First-principles data

compound, space group, system, functional, remark, result
4H-SiC, P6₃mc, "magnesium-scandium pair (Mg_{Si}–Sc_{Si}), lowest-energy configuration for each charge state", HSE06, the spin is unsure; not checked against measurements, "E_f(strained) − E_f(unstrained) for q = -1 at E_F = E_VBM, hydrostatic ΔV/V_0 = -1.5% 365 meV; E_f(strained) − E_f(unstrained) for q = -1 at E_F = E_VBM, hydrostatic ΔV/V_0 = +1.5% -362 meV; ΔE_form (-2% biaxial strain, (001) plane, q = -1, E_F at VBM) 907 meV; ΔE_form (+2% biaxial strain, (001) plane, q = -1, E_F at VBM) -1157 meV; change in defect formation energy at -1% strain under uniaxial stress along [100] for charge state -1, most favorable orientation, Fermi level at the VBM 88 meV; change in defect formation energy at +1% strain under uniaxial stress along [100] for charge state -1, most favorable orientation, Fermi level at the VBM -278 meV"
theta-Al2O3, C2/m, "Ga on Al's site next to Si on Al's site, in its lowest form at each charge", HSE06, not checked against measurements, "E_f(strained) − E_f(unstrained) for q = -1 at E_F = E_VBM, hydrostatic ΔV/V_0 = -1.5% 124 meV; E_f(strained) − E_f(unstrained) for q = -1 at E_F = E_VBM, hydrostatic ΔV/V_0 = +1.5% -124 meV; ΔE_form (-2% biaxial strain, (001) plane, q = -1, E_F at VBM) 107 meV; ΔE_form (+2% biaxial strain, (001) plane, q = -1, E_F at VBM) -160 meV; change in defect formation energy at -1% strain under uniaxial stress along [100], charge state -1, Fermi level at the VBM 88 meV; change in defect formation energy at +1% strain under uniaxial stress along [100], charge state -1, Fermi level at the VBM -87 meV"